First-principles data

| crystal | system | theory | remark | result |
|---|---|---|---|---|
| bare Ru(0001) | reaction Hf(NMe2)4 → Hf(NMe2)3* + NMe2* (Hf(NMe2)4 = tetrakis(dimethylamido)hafnium) at a full inhibitor layer of butanal (bound by butanal → C4H7O* + ½ H2; 3.8 per nm²), less one molecule per cell,, 1.57 nm² cell | r2SCAN+rVV10 | the inhibitors move aside, over an unknown barrier | length of the reacting Hf–N bond in the transition-state structure 3.38 Å; length of the reacting Hf–Ru bond in the transition-state structure 4.35 Å; length of the reacting N–Ru bond in the transition-state structure 2.92 Å |
| bare Cu(111) | reaction [C12H28NSi]* + HfCl4 → Cl* + [C12H28NSi]HfCl3* at a full inhibitor layer of (dimethylamino)dimethyl(octyl)silane (bound by SiMe2(nOct)(NMe2) → SiC12H28N* + ½ H2; 1.3 per nm²), 1.48 nm² cell | r2SCAN+rVV10 | - | length of the reacting Hf–N bond in the transition-state structure 2.15 Å; length of the reacting Hf–Cl bond in the transition-state structure 3.78 Å; length of the reacting Cl–Cu bond in the transition-state structure 2.42 Å |
| clean (110) surface of tungsten | reaction Hf(NEtMe)4 → Hf(NEtMe)3* + NEtMe* (Hf(NEtMe)4 = tetrakis(ethylmethylamido)hafnium) at a full inhibitor layer of butanethiol (bound by BuSH → C4H9* + S* + ½ H2; 2.7 per nm²), 1.48 nm² supercell | r2SCAN+rVV10 | the inhibitors move aside, over an unknown barrier | length of the reacting Hf–N bond in the transition-state structure 2.84 Å; length of the reacting N–W bond in the transition-state structure 2.22 Å |